First-principles data

## triclinic Fe$_{4}$Pt$_{5}$Ni$_{4}$ (P$\bar{1}$), neutral Ni on the Pt site (next to 4 Fe and 8 Pt), 26-atom supercell
r²SCAN results
average outward relaxation of the first-neighbor shell around the defect: -0.037 Å
maximum displacement of a host atom from its unrelaxed position: 0.049 Å

## hexagonal NbSe$_{2}$ (P6$_{3}$/mmc), Ti replacing Nb (site 2 of 2), x_Ti = 25%
r²SCAN+rVV10 results
unit-cell parameter a: 3.484 Å
unit cell dimension c: 25.03 Å
average distance from the dopant site to its 6 nearest neighbors: 2.567 Å
relative variation of the volume per atom: 0.084 %

## tetragonal Hg$_{2}$SnGeP$_{4}$ (I$\bar{4}$)
BEEF-vdW results
ΔH$_{f}$: 0.11 eV per atom

## double perovskite Ba$_{2}$CaTeO$_{6}$, (110) face, film thickness 5.9 Å
MS0 results
E$_{vac}$ − E$_{VBM}$: 5.10 eV

## triclinic GaAl$_{2}$PSb$_{2}$ (P1), neutral P on the Sb site (site 2 of 4), relative to the pure elements, supercell of 24 atoms
HSE results
remark: doubtful: it includes the strain energy of another functional's geometry
formation energy: -0.69 eV

## tetragonal TiTaIr$_{2}$ (P4/mmm)
GGA-PBEsol results
bulk modulus B: 277 GPa

## monoclinic HgZnSe$_{2}$ (Cm)
r²SCAN+rVV10 results
effective mass of electrons: 0.04 m_e

## K2UBr6 (Fm-3m)
PBEsol+U results
magnetization M: 0.22 μB per atom